Calculations on γ-indium sulphide ((0001)-plane biaxial strain: -1%) with PBE+D3(BJ) yield a strain normal to the (0001) plane of 0.794 %.